Formula & Case & Functional & Remark & Result \\
\hline
bcc Mo Σ5 (210)[001] symmetrical tilt grain boundary with Mg impurity & area per solute atom of 0.89 nm² & r2SCAN & not checked against measurements & segregation energy to the free surface, referenced to a substitutional solute in bulk Mo, without solute migration to another surface site after cleavage (negative favours segregation) -1.33 eV \\
Zn at the Mo(001)/TiN(001) coincidence interface & one solute atom per 0.79 nm², with TiN strained -0.7% and -0.7% to fit a 8:9 surface-cell match at 45° rotation & r2SCAN & not checked against measurements; an idealized interface, with no sites tried inside the TiN & solute segregation energy to the free Mo fracture surface relative to a substitutional site in bulk Mo (negative if bound) -1.71 eV \\